{"compound": "Ba2MoO4", "space_group": "I4/mmm", "method": "r2SCAN+U", "calculated density [g/cm^3]": 6.43, "formation energy ΔE_cp relative to the most competing phases [meV/atom]": -17}
{"compound": "CIr4Mg4Si", "space_group": "C2", "system": "without spin polarization", "method": "r²SCAN", "shear elastic modulus [GPa]": 49, "Young modulus [GPa]": 130}
{"compound": "EuPdH3", "space_group": "Pm-3m", "method": "r²SCAN", "formation energy from the elements [eV per atom]": -0.59}
{"compound": "GeIPt2Y2", "space_group": "R-3m", "system": "without spin polarization", "method": "HSE06+D3", "calculated density [g/cm^3]": 9.04}
{"compound": "Cs2F6MgMn", "space_group": "P4/mmm", "method": "r2SCAN+U", "formation energy ΔE_cp relative to the most competing phases [meV/atom]": 25}
{"compound": "Br4KNa2Tl", "space_group": "Imma", "method": "r2SCAN+rVV10", "calculated density [g/cm^3]": 4.05, "formation energy ΔE_cp relative to the most competing phases [meV/atom]": 47, "cohesive energy [eV per atom]": 3.02}
{"compound": "copper nitrate", "space_group": "C2/c", "method": "PET-OMat, harmonic (on a structure that the potential relaxed and DFT didn't)", "lowest zone-center optical phonon frequency (MLIP, imaginary shown as negative) [cm^-1]": 42, "MLIP highest zone-center phonon frequency without the non-analytical correction [cm^-1]": 1504, "minimum phonon frequency over cell-doubling q-points with a machine-learned interatomic potential (negative values denote imaginary frequencies) [cm^-1]": -22, "most negative phonon frequency (MLIP, 0 if no imaginary modes) [cm^-1]": -22, "highest phonon frequency from a machine-learned interatomic potential [cm^-1]": 1523}
{"compound": "PaOs4B4", "space_group": "P42/n", "method": "r²SCAN", "volume per atom [A^3/atom]": 12.5}
{"compound": "NiSO3·5H2O", "space_group": "P1", "method": "r2SCAN+rVV10", "formation energy from the elements [eV per atom]": -1.10}
{"compound": "ordered MgSe0.5S0.5", "space_group": "I-42d", "method": "HSEsol", "formation energy from the elements [eV per atom]": -1.48}
{"compound": "Si3P5H7", "space_group": "P1", "method": "r²SCAN", "magnetization M [μB per atom]": 0.00}
{"compound": "Cl6MoNi", "space_group": "C2", "method": "r2SCAN+U", "magnetization M [μB per atom]": 0.00}